DFT results

formula & space group & system & theory & remark & surface energy [J/m2] \\
\hline
(010)-oriented monoclinic Hf$_4$NbC$_2$N$_3$ surface & #8 & t$_{film}$ = 9.0 Å & HSE12s & doubtful: it includes the strain energy of another functional's geometry & 1.71 \\
(11$\bar{2}$0)-oriented hexagonal Ti$_4$AuC$_2$As surface & #187 & t$_{film}$ = 6.2 Å & DFT (r2SCAN) & - & 2.06 \\
(10$\bar{1}$0)-oriented hexagonal Ti$_3$Co$_2$Au$_3$ surface & #189 & t$_{film}$ = 17.6 Å & EAM (force field) & - & 1.51 \\
YRh2Ga2 & P4/nmm & (100) surface, 8.4 Å film & DFT (r2SCAN) & - & 1.48 \\
(001)-oriented orthorhombic YNiGe$_2$ surface & #63 & t$_{film}$ = 4.1 Å & DFT (r2SCAN) & - & 1.23 \\
(110)-oriented tetragonal FeGaAl surface & #107 & t$_{film}$ = 10.7 Å & SevenNet-l3i5 (machine-learned potential) & - & 1.28 \\
(010)-oriented monoclinic Cu$_2$HfS$_3$ surface & #11 & t$_{film}$ = 5.5 Å & SevenNet-l3i5 (machine-learned potential) & - & 0.55 \\
(010)-oriented monoclinic CoNi$_2$Se$_4$ surface & #12 & t$_{film}$ = 3.6 Å & hybrid DFT (HSE06) & doubtful: it includes the strain energy of another functional's geometry & 0.51 \\
(110)-oriented monoclinic Hf$_2$Nb$_2$CN$_3$ surface & #10 & t$_{film}$ = 13.3 Å & hybrid DFT (HSE06) & doubtful: it includes the strain energy of another functional's geometry & 2.11 \\
(100)-oriented tetragonal Sc$_5$Bi$_4$Te surface & #87 & t$_{film}$ = 9.3 Å & DFT-PBEsol & - & 0.76 \\
(10$\bar{1}$0)-oriented trigonal AlGeO$_3$ surface & #162 & t$_{film}$ = 12.6 Å & MACE-MPA-0 (machine-learned potential) & - & 1.02 \\
(001)-oriented orthorhombic Mn$_6$FeCo$_5$ surface & #71 & t$_{film}$ = 5.9 Å & HISS & doubtful: it includes the strain energy of another functional's geometry & 1.29 \\